crystal & space group & system & theory & remark & result \\
\hline
monoclinic zirconia & - & Cl$_\text{O}$–V$_\text{O}$, charge +2, spin 1/2, on the O site with 3 Zr at a mean 2.09 Å and the O site with 3 Zr at a mean 2.09 Å, about C1 symmetry, nucleus: Zr with 6 O at 2.05 to 2.27 Å, with the most spin & HSE06 & not checked against measurements & quadrupolar coupling constant of ⁹¹Zr -42.0 MHz; asymmetry parameter of the electric-field-gradient (EFG) tensor 0.60 \\
the reaction Ru(Me-amd)2(CO)* → Ru(Me-amd)2* + CO* on Al/Ru-terminated RuAl(110) & - & Me-amd: N,N'-dimethylacetamidinate & harmonic transition-state theory on rev-vdW-DF2 & this method missed its lab check on barriers; the saddle has no imaginary mode on a rigid slab; the barrier may be too low, as DFT didn't follow the whole path & decadic logarithm of the forward rate coefficient in s⁻¹ at 200 °C 11.8; decadic logarithm of the forward rate coefficient in s⁻¹ at 300 °C 12.1; decadic logarithm of the forward rate coefficient in s⁻¹ at 400 °C 12.3; 300 °C reverse rate constant per site at unit coverages, log10(k/s⁻¹) 4.0 \\
amorphous mixed oxide of indium, gallium and zinc in the atomic proportions 1:4:1 & - & O atom (bonded to 3 Ga at 1.83 to 1.99 Å), defect-free, melt-quenched sample 7 & r2SCAN with semicore states & such values missed their lab check; a learned potential made the glass & NQCC C_Q for ¹⁷O -4.81 MHz \\
unsupported 2-cation-layer slab model of the rutile (P42/mnm) SnO$_2$ (101) surface & - & bare surfaces & r2SCAN+rVV10 & not checked against measurements & surface stress f$_{xx}$ (x along the 4.75 Å cell edge, tensile > 0) 2.33 N/m; surface stress τ transverse to the 4.75 Å unit-cell edge (τ > 0 tensile) 2.63 N/m; absolute in-plane shear surface stress parallel to the 4.75 Å cell edge 0.00 N/m \\
monoclinic Hf$_{0.5}$Zr$_{0.5}$O$_2$, space group P21/c, with Mg on 6.25% and W on 6.25% of cation sites & - & unstressed, disorder represented by a single Hf$_{14}$Zr$_{14}$Mg$_2$W$_2$O$_{64}$ quasirandom cell & r2SCAN+rVV10 & - & average transverse effective charge Z*$_T$ of Mg 2.38 e; average transverse effective charge Z*$_T$ of Hf 5.20 e; average transverse effective charge Z*$_T$ of Zr 5.27 e; average transverse effective charge Z*$_T$ of W 6.84 e; average transverse effective charge Z*$_T$ of O -2.58 e \\
transition state for conversion of SiH2I2 and (CH3)2NNH2 into SiH2INHN(CH3)2 and HI by homogeneous vapor-phase protonolysis & - & singlet-state reaction & ωB97X-D3(BJ) & - & imaginary frequency ν‡ (absolute value) 676 cm-1; Σq_Hirshfeld (atoms of reactant 1) -0.17 e \\
added carbon atom in amorphous Ta$_{75}$Si$_{25}$ & - & in one cell, at the highest saddle of the easiest endless path, with nearby atoms Si 1.95, Ta 2.04, Ta 2.06, Ta 2.16, Ta 2.46 Å away & r2SCAN & a learned potential made the glass & Bader charge on C -1.86 e; approximate partial molar volume of carbon (per atom) 6.9 Å^3; maximum atomic displacement in the host (occurring for Ta) 0.42 Å \\
amorphous Ga-Zn-O with Ga:Zn = 1:2 & - & O atom (bonded to 2 Ga and 2 Zn; 2.57 Å from the defect) at an O vacancy holding one H (charge -1; as H on metal; the missing O was bonded to 1 Ga and 2 Zn; nearest metals Zn at 1.5 Å, Ga at 1.6 Å, Zn at 1.9 Å, Ga at 3.2 Å and Zn at 3.2 Å) & r2SCAN & not checked against measurements; a learned potential made the glass; metals trap two of the electrons, and in HSE06 such forms are almost never as stable as charge +1; without the cell's charged background, about 0.2 eV higher per unit of positive charge; with the core hole its sign may differ & initial-state O 1s binding energy relative to the average for oxygen in the defect-free film 0.56 eV; O 1s BE shift (initial state only, same atom, defective minus pristine) -0.26 eV \\
a free-standing (001) film of 6 cation layers cut from polar orthorhombic (Pca21) Hf0.5Zr0.5O2 & - & polar axis c, Hf and Zr in alternate planes, 1×2 cell, with 2 × (OH⁻ added on the positive face and H⁺ added on the negative face), doped with 2 Lu for Hf and 1 O vacancy per 53 Å² cell, dopants in the outermost cation layer at the polarization's positive face & r2SCAN+rVV10 & not checked against measurements; includes a lasting rearrangement of the host & lutetium dissolution energy (bixbyite Lu$_2$O$_3$ in, monoclinic HfO$_2$ out) -0.074 eV per Lu \\
trimolybdenum silicide & Pm$\bar{3}$n & unsupported (110) film with a thickness of 1.12 nm, made, conduction along [1$\bar{1}$0] at 300 K, 13 layers of atoms, each face ending in silicon & PBEsol on rescaled r2SCAN geometries & not checked against measurements & width-normalised Sharvin conductance G$_{Sh}$/W 6.60 G₀/nm; ballistic electrical conductance divided by cross-section area 0.458 ×10¹⁵ S/m²; ballistic conductance per unit area normalised by its bulk value 0.594; (σ/τ)/(σ/τ)_bulk at equal constant τ 0.330 \\
a shorted capacitor of polar (Pca21) HfO2 (111) between Ru(0001) electrodes & - & 6 cation planes thick, hcp Ru strained to fit the film, abrupt single-domain model, polarization counted from cubic fluorite, with 1 O added for each outermost cation at its top interface, at the bottom electrode & PBEsol on r2SCAN+rVV10 geometries & the same calculation in r2SCAN+rVV10 missed its lab check; includes any change in the interface's bonding & change in electron Schottky barrier height on polarization reversal (P away from minus toward the electrode) -0.15 eV \\
wurtzite AlN co-doped with Zn (16.7% of cation sites) and Ti (16.7% of cation sites) & - & (0001)-oriented film at +1% biaxial strain, single Al$_{32}$Zn$_8$Ti$_8$N$_{48}$ special quasirandom structure, lowest unconstrained polarization-switching path found for 48 formula units & r2SCAN & not checked against measurements & switching barrier E$_b$ 74.7 meV per formula unit \\
Ge-O bond breaking by F⁻(aq) in GeO$_2$ modeled as a Ge(OH)$_3$-OGe(OH)$_3$ cluster & - & 1 extra explicit H2O, 1 M etchant, associative mechanism & r2SCAN-D4/SMD//B3LYP-D4 & this method missed its lab check; the change with temperature is unreliable; with so few waters the barrier may be far off & log10 of the Eyring rate constant per bond (s⁻¹) at 80 °C and 1 M etchant 4.5 \\
near-interface V_C at SiO$_2$/4H-SiC(1$\bar{1}$00) & - & 4H-SiC side of interface 2, depth 3.8 Å, site with 4 Si neighbors & HSE06 & one site in one model; this method missed its lab check; includes rebonding & vertical transition level for charge -1 to -2 above the VBM of 4H-SiC 3.51 eV; ionic relaxation energy in charge state -2 after a vertical transition from charge state -1 0.79 eV; vertical transition level for charge -2 to -1 above the VBM of 4H-SiC 2.16 eV; ionic relaxation energy in charge state -1 after a vertical transition from charge state -2 0.56 eV; ΔQ between the relaxed geometries of charge states -1 and -2 3.0 amu^½ Å \\
amorphous indium gallium magnesium oxide (In:Ga:Mg = 1:1:1 in atomic ratio) with interstitial hydrogen & - & mean over 4 sites with 1 In + 1 Mg around the site, Fermi level at the conduction band minimum, against ½H2 & HSE06 & a learned potential made the glass; not checked against measurements & formation energy of the defect with charge -1 (non-hydride configurations excluded at charge -1) 0.59 eV \\
NH$_2$ on α-Al$_2$O$_3$(0001) chlorinated to 5.1 terminal Cl per nm², with 5.1 bridging OH per nm² & - & coverage 0.73 per nm², reacted: NH3 (with H from the surface, unbound) & RPBE-D3//r2SCAN+rVV10 & not checked against measurements; other products may be lower & E$_{ads}$ for reactive adsorption from the gas phase (negative if exothermic) -1.55 eV \\